At the r²SCAN+rVV10//rev-vdW-DF2 level, the reaction Al(CH3)3* → Al(CH3)2* + CH3* on Rh(211) precovered with 1.7 hfac per nm² (1.78 nm² cell, hfac: hexafluoroacetylacetonate) (remark: the same calculation in rev-vdW-DF2 missed its lab check on clean surfaces' barriers; the layer rearranges into a higher form than its reference, and a lower one may exist; an adsorbed state may be short-lived; it may split as it lands; the layer has a lower arrangement that the search missed; the search may have missed a lower arrangement of the layer; the slab's lower magnetic state isn't used) shows an activation energy (E_a) relative to the adsorbed reactant state of 0.63 eV.

According to r²SCAN+rVV10//rev-vdW-DF2, the reaction C2H2* → 2 CH* on Ir(100) (remark: the same calculation in rev-vdW-DF2 missed its lab check) has an activation energy (E_a) relative to the adsorbed reactant state of 1.28 eV and a saddle-point energy with respect to the gaseous reactant of -2.76 eV.

At the RPBE//rev-vdW-DF2 level, the reaction RuCp2* → Ru(Cp)* + (Cp)* on Al-terminated RuAl(100) precovered with 5.0 C2H5 per nm² (1.61 nm² cell) (remark: a lower path may have been missed; DFT didn't follow the whole path; the reactant is unbound in this method, so this means little) shows an activation energy (E_a) relative to the adsorbed reactant state of 4.51 eV.

According to RPBE//rev-vdW-DF2, the reaction Mo((CH3)3CN)2(N(CH3)2)2* → Mo((CH3)3CN)2(N(CH3)2)* + N(CH3)2* on Mo(321) precovered with 5.4 Si per nm² (1.67 nm² cell) (remark: the reactant is unbound in this method, so this means little; the top lies below the separated reactants or products) has an activation energy (E_a) relative to the adsorbed reactant state of -0.02 eV.

According to optB88-vdW//rev-vdW-DF2, the reaction Ni(EtCp)2* → Ni(cyclo[C(CHCH3)CHCHCHCH])(EtCp)* + H* on Al/Ni-terminated NiAl(110) precovered with 4.9 C2H5 per nm² (1.64 nm² cell) (remark: the same calculation in rev-vdW-DF2 missed its lab check on clean surfaces' barriers) has an activation energy (E_a) relative to the adsorbed reactant state of 0.84 eV, a saddle-point energy with respect to the gaseous reactant of -0.34 eV and a ΔE_a,app (covered − clean), with gas-phase reference states of -0.16 eV.

At the RPBE//rev-vdW-DF2 level, the reaction [CH3][N]1[SiH2]2[N]([CH3])[C]12[CH3]* → cyclo[C(CH3)N(CH3)SiH2N(CH3)]* on Ni/Si-terminated NiSi(010) (axes b < a < c) (remark: a bond is so stretched that an adsorbate may be little more than its pieces; further bonds break past the saddle) shows an activation energy (E_a) relative to the adsorbed reactant state of 0.40 eV.

According to optB88-vdW//rev-vdW-DF2, the reaction NiCp(NO)* → Ni(cyclo[CCHCHCHCH])(NO)* + H* on Si-terminated NiSi2(111) precovered with 2.6 N(CH3)2 per nm² (1.15 nm² cell) (remark: the same calculation in rev-vdW-DF2 missed its lab check on clean surfaces' barriers; the barrier may be too low, as DFT didn't follow the whole path) has an activation energy (E_a) relative to the adsorbed reactant state of 1.47 eV and a saddle-point energy with respect to the gaseous reactant of 0.00 eV.

According to rev-vdW-DF2, the reaction CoCp(CO)2* → CoCp(CO)* + CO* on Si-terminated CoSi2(111) precovered with 6.1 Co per nm² (1.49 nm² cell) (remark: this method missed its lab check on clean surfaces' barriers; an adsorbed state may be short-lived; it may split as it lands) has an activation energy (E_a) relative to the adsorbed reactant state of 0.19 eV.

According to rev-vdW-DF2, the reaction Ru(PhEt)(chd)* → Ru(cyclo[C(CH2CH2)CHCHCHCHCH])(chd)* + H* on Ru(10-15) precovered with 11.8 H per nm² (1.69 nm² cell, PhEt: ethylbenzene, chd: 1,3-cyclohexadiene) (remark: this method missed its lab check on clean surfaces' barriers; an adsorbate's ring lies on the surface, and has nearly left its metal) has an activation energy (E_a) relative to the adsorbed reactant state of 0.85 eV.

At the RPBE//rev-vdW-DF2 level, the reaction Si2H6* → SiH3SiH2* + H* on Si-terminated TaSi2(10-12) precovered with 7.9 CH3 per nm² (1.53 nm² cell) (remark: the surface itself rearranges; an adsorbed state may be short-lived; it may split as it lands; the layer has a lower arrangement that the search missed; the layer rearranges into a higher form than its reference, and a lower one may exist; the barrier may be too low, as DFT didn't follow the whole path; the reactant is unbound in this method, so this means little) shows an activation energy (E_a) relative to the adsorbed reactant state of 1.10 eV.

At the rev-vdW-DF2 level, the reaction H2* → 2 H* on Si-terminated Mo5Si3(110) (remark: this method missed its lab check; the path may rise further; probably too high; only an estimate, as no saddle converged) shows an activation energy (E_a) relative to the adsorbed reactant state of 0.16 eV and a saddle-point energy with respect to the gaseous reactant of 0.10 eV.

At the rev-vdW-DF2 level, the surface reaction SiI2OCH3* → SiIOCH3* + I* over ZrSi2(021), Si-terminated, axes c < a < b (remark: this method missed its lab check) shows an activation energy (E_a) relative to the adsorbed reactant state of 0.18 eV.

At the r²SCAN+rVV10//rev-vdW-DF2 level, the reaction Al(N(CH3)2)F* → AlF* + N(CH3)2* on Al-terminated D023-ZrAl3(110) (remark: the same calculation in rev-vdW-DF2 missed its lab check) shows an activation energy (E_a) relative to the adsorbed reactant state of 0.95 eV.

At the rev-vdW-DF2 level, the reaction HfNCl* → HfCl* + N* on Hf/N-terminated HfN(100) (remark: this method missed its lab check) shows an activation energy (E_a) relative to the adsorbed reactant state of 3.22 eV.

At the r²SCAN+rVV10//rev-vdW-DF2 level, Br transfer from adsorbed SiBrI2 to the Mo/Si-terminated tetragonal MoSi2(110) surface to give SiI2* and Br* (remark: the same calculation in rev-vdW-DF2 missed its lab check) shows an activation energy (E_a) relative to the adsorbed reactant state of 0.34 eV.

At the rev-vdW-DF2 level, the reaction Si3H8* → SiH3SiH2* + SiH3* on Si-terminated IrSi(011) (axes b < a < c) precovered with 2.5 CH2CHCH2 per nm² (1.57 nm² cell) (remark: this method missed its lab check on clean surfaces' barriers; it may split as it lands; the layer rearranges into a higher form than its reference, and a lower one may exist; the path may rise further; only an estimate, as no saddle converged; further bonds break past the saddle) shows an activation energy (E_a) relative to the adsorbed reactant state of 0.76 eV.

At the RPBE//rev-vdW-DF2 level, the reaction Al(EtCp)I2* → Al(EtCp)I* + I* on Al-terminated Ni2Al3(10-11) (remark: an adsorbate's ring lies on the surface, and has nearly left its metal) shows an activation energy (E_a) relative to the adsorbed reactant state of 0.03 eV.

At the r²SCAN+rVV10//rev-vdW-DF2 level, the reaction Al(N(CH3)2)2(Cp)* → Al(N(CH3)2)2* + (Cp)* on Al/Cu-terminated η2-CuAl(001) (axes b < c < a) (remark: the same calculation in rev-vdW-DF2 missed its lab check; an adsorbate's ring lies on the surface, and has nearly left its metal; the barrier may be too low, as DFT didn't follow the whole path) shows an activation energy (E_a) relative to the adsorbed reactant state of 0.78 eV.

According to RPBE//rev-vdW-DF2, the reaction Si(CH3)2(CHCH2)* → Si(CH3)2* + CH2CH* on Al/Cu-terminated θ-CuAl2(101) has an activation energy (E_a) relative to the adsorbed reactant state of 0.38 eV.

According to optB88-vdW//rev-vdW-DF2, the reaction Mo(NH2)(PF3)2* → Mo(PF3)2* + NH2* on Mo/N-terminated β-Mo2N(001) (remark: the same calculation in rev-vdW-DF2 missed its lab check) has an activation energy (E_a) relative to the adsorbed reactant state of 0.81 eV.

According to RPBE//rev-vdW-DF2, the reaction Ni(CH2CHCH2)(Cp)* → Ni(CH2CHCH)(Cp)* + H* on Ni-terminated δ-Ni2Si(100) (axes b < a < c) precovered with 22.9 Ni per nm² (1.05 nm² cell) (remark: an adsorbate's ring lies on the surface, and has nearly left its metal; an adsorbed state may be short-lived; the barrier may be too high, as the path starts above the reactants' lowest state; the program warned about an electronic state) has an activation energy (E_a) relative to the adsorbed reactant state of 0.56 eV.

At the rev-vdW-DF2 level, the reaction Co(iPr-amd)2* → Co(iPr-amd)* + iPr-amd* on Co/Si-terminated CoSi(100) precovered with 10.2 H per nm² (1.56 nm² cell, iPr-amd: N,N'-diisopropylacetamidinate) (remark: this method missed its lab check on clean surfaces' barriers; close to its periodic image, so may depend on the cell's size; only an estimate, as no saddle converged) shows an activation energy (E_a) relative to the adsorbed reactant state of 0.17 eV.

At the rev-vdW-DF2 level, the reaction Ta(NH2)(HI)I4* → Ta(NH2)I4* + HI* on N-terminated ε-TaN(10-11) (remark: this method missed its lab check; further bonds break past the saddle) shows an activation energy (E_a) relative to the adsorbed reactant state of 0.26 eV.

According to r²SCAN+rVV10//rev-vdW-DF2, SiH2Cl2(ads) → SiH2Cl(ads) + Cl(ads) on NbSi2(10-12) (Si termination, F precoverage 16.3 nm⁻²) (1.53 nm² cell) (remark: the same calculation in rev-vdW-DF2 missed its lab check on clean surfaces' barriers; the surface itself rearranges; the layer rearranges into a lower form than its reference; it may split as it lands; the layer has a lower arrangement that the search missed; the barrier may be far too high, as the path may not begin at the reactant's lowest pose; counts from the reactant's rearranged layer; the top may be too high, as its layer is in a higher form than the reactant's; may include a further rebuilding of the surface) has an activation energy (E_a) relative to the adsorbed reactant state of 5.93 eV.

At the rev-vdW-DF2 level, the surface reaction SiH2I2* → SiH2I* + I* over PtSi(011), Si-terminated, axes b < a < c, with a preadsorbed F density of 5.1 per nm² (1.58 nm² cell) (remark: this method missed its lab check on clean surfaces' barriers; it may split as it lands; the barrier may be too high, as the path starts above the reactants' lowest state; the surface itself rearranges; the layer rearranges into a higher form than its reference, and a lower one may exist) shows an activation energy (E_a) relative to the adsorbed reactant state of 1.06 eV.

At the rev-vdW-DF2 level, AlI3(ads) → AlI2(ads) + I(ads) on Al3Ta(110) (Al termination, Cl precoverage 8.6 nm⁻²) (1.4 nm² cell) (remark: this method missed its lab check on clean surfaces' barriers; the surface itself rearranges; the layer rearranges into a lower form than its reference; the layer has a lower arrangement that the search missed; counts from the reactant's rearranged layer; may include a further rebuilding of the surface) shows an activation energy (E_a) relative to the adsorbed reactant state of 1.29 eV.